{"compound": "Li2ZnAl2(CN2)5", "space_group": "C222, No. 21", "system": "gap: own, wavelength: 266, thickness: 500", "method": "r2SCAN with independent particles and B3LYP's gap, at 266 nm", "real part of the refractive index at 266 nm (provided the direct gap exceeds the photon energy)": 1.90, "Δn at 266 nm (for hν < direct Eg)": 0.795}